Simulation summary

the reaction Mo(C6H6)2(g) + 3 (CH3)2NNH2(g) → Mo(s) + 3 CH3NCH2(g) + 9/2 C2H4(g) + 3 HCN(g) was studied in ωB97M-V with measured sublimation enthalpies (remark: this method missed its lab check), where its heat of reaction at 298 K (ΔH) equals 3.13 eV.

Within r²SCAN+rVV10, the band of the bend of SiH bonded to four Si (2 modes per cell) at the reacting site after the step SnH4(g) → SnH3* + H* (at an adatom and the nearest rest atom (bare Si and bare Si)) on clean Si(111)-2×2 with adatoms (1.5 nm² cell) (remark: the product may have lower forms) is found to have a harmonic wavenumber of the lowest mode in the band of 571 cm-1 and a highest harmonic frequency in the band of 577 cm-1.

Within HSE06, wurtzite-type Al0.75Sc0.25N with calcium substituted on 2.08% and hafnium on 2.08% of the cation sites (stress-free, one quasi-random Al34Sc12HfCaN48 cell) (remark: the same calculation in r2SCAN+rVV10 missed its lab check) is found to have an in-plane optical dielectric constant (perpendicular to c) of 4.67 and an out-of-plane optical dielectric constant (parallel to c) of 4.86.

Within HSE06, an antimony atom occupying an indium lattice site in ZnInGaO4 (space group R3m, rhombohedral) (with the pure elements as reservoirs) (remark: not checked against measurements) is found to have an E_form (E_F at midgap) of -0.61 eV, a most stable charge state with the Fermi level at midgap of 2 e and a formation energy at the VBM for charge state +2 of -3.65 eV.

Within HSE06, vanadium on W's site in free-standing monolayer 2H-WTe2 (remark: may be a broken-symmetry spin state; such sites, shapes and spins missed their lab check) is found to have a total spin moment, charge state -1 of 0.0 Bohr magnetons.

Within r²SCAN-D4//PBE0-D3(BJ), the gas-phase reaction CH3NH2 → CH2NH + H2 (remark: the same calculation in ωB97M-V missed its lab check on main-group barriers) is found to have a ΔH‡(298 K), single step of 407.7 kJ mol⁻¹.

the gas-phase dissociation tBu-amd → (CH3)2CNC(CH3)NC(CH3)3 + CH3 (parent molecule: the neutral radical of the N,N'-di-tert-butylacetamidinato ligand) was studied in B2GP-PLYP-D3(BJ)//ωB97X-D3(BJ) (remark: not checked against measurements), where its bond dissociation energy at 0 K equals 0.51 eV.

CH3CHC adsorbed on Ru/Si-terminated CsCl-type RuSi(110) was studied in rev-vdW-DF2, where its net atoms-in-molecules (AIM) charge of the adsorbate equals -1.02 e, its change in work function due to adsorption of one adsorbate per 0.97 nm² equals -0.36 eV and its highest unscaled harmonic adsorbate frequency ω_max equals 3017 cm-1.